First-principles data

Compound; System; Theory; Remark; Result
substrate-free ZrO2 film 8 cation layers thick, cut parallel to the (112) plane of the tetragonal P42/nmc crystal; indexing cell 3.6 Å × 3.6 Å × 5.2 Å, NH3 uptake of 1 per 37 Å² per side; r2SCAN+rVV10; "not checked against measurements; it may have no barrier to the lower form; sensitive to the arrangement of H; only metastable"; "out-of-plane distance between metal-ion layers 1 and 2, numbered from the termination with the higher vacuum level 1.656 Å; out-of-plane distance between metal-ion layers 2 and 3, numbered from the termination with the higher vacuum level 1.889 Å; out-of-plane distance between metal-ion layers 3 and 4, numbered from the termination with the higher vacuum level 1.815 Å; out-of-plane distance between metal-ion layers 4 and 5, numbered from the termination with the higher vacuum level 1.812 Å; out-of-plane distance between metal-ion layers 5 and 6, numbered from the termination with the higher vacuum level 1.819 Å; out-of-plane distance between metal-ion layers 6 and 7, numbered from the termination with the higher vacuum level 1.893 Å"
free-standing (010) slab of monoclinic (P21/c) HfO2 with 7 cation layers; unpassivated; r2SCAN+rVV10; not checked against measurements; "d_1,2 (cation layers numbered from the surface, mean of both surfaces) 2.380 Å; d_2,3 (cation layers numbered from the surface, mean of both surfaces) 2.631 Å; d_3,4 (cation layers numbered from the surface, mean of both surfaces) 2.583 Å"
a free-standing (011) film of 4 cation layers cut from polar orthorhombic (Pca21) Hf0.5Zr0.5O2; polar axis c, Hf and Zr in alternate planes, with 1 × (OH⁻ added on the positive face and H⁺ added on the negative face) per 37 Å² cell; r2SCAN+rVV10; not checked against measurements; "interlayer spacing between cation layers 1 and 2 (numbered from the positively polarized surface) 1.344 Å; interlayer spacing between cation layers 2 and 3 (numbered from the positively polarized surface) 2.057 Å; interlayer spacing between cation layers 3 and 4 (numbered from the positively polarized surface) 1.544 Å"